Simulation summary

Ti2CO in R3m / DFT (PBEsol) / D(E) averaged from about 0.2 eV below to about 0.2 eV above EF 0.215 states/eV per atom / average Fermi velocity 2.923 10⁵ m/s / G_VRH 152.1 GPa / Young's modulus E in the Hill approximation 376.9 GPa / single-crystal elastic constant C11 472.9 GPa / single-crystal elastic constant C12 119.2 GPa